DFT results

alpha-VSr2O4 (#139), point defect Sb_{V}, 1 in every 5 substituted by GGA-PBEsol => density of states within about 0.4 eV of the Fermi level 0.245 states/eV per atom, spin polarisation near the Fermi level 77.17 %, net spin moment of the cell 4.674 μB, largest spin moment on one atom 0.888 μB
Sr2Pt3AuAs4 (P-4m2), neutral Sr-on-Pt antisite (4-fold site), 40-atom cell by r²SCAN => density of states within about 0.4 eV of the Fermi level 0.314 states/eV per atom
intermetallic Pt4Pd4Bi (#139), neutral point defect v_{Pd}, cell size N_atoms = 27 by HSE => density of states within about 0.4 eV of the Fermi level 0.674 states/eV per atom
titanium molybdenum carbide Ti3MoC3 (#63) by r²SCAN => density of states within about 0.4 eV of the Fermi level 0.330 states/eV per atom
spinel VMg2O4 by LDA => density of states within about 0.4 eV of the Fermi level 0.363 states/eV per atom, spin polarisation near the Fermi level 99.57 %, largest spin moment on one atom 1.040 μB
yttrium nickel zinc arsenide Y2Ni4ZnAs3 (#115), neutral point defect Ni_{i}, cell size N_atoms = 30 by r2SCAN-L => density of states within about 0.4 eV of the Fermi level 0.527 states/eV per atom
intermetallic In7Sn5 (#25), point defect Cd_{Sn} (next to 6 In and 6 Sn), 1 in every 15 substituted by HSE => density of states within about 0.4 eV of the Fermi level 0.409 states/eV per atom
intermetallic TiPt (#123), neutral point defect Ti_{Pt}, cell size N_atoms = 32 by r²SCAN => density of states within about 0.4 eV of the Fermi level 0.953 states/eV per atom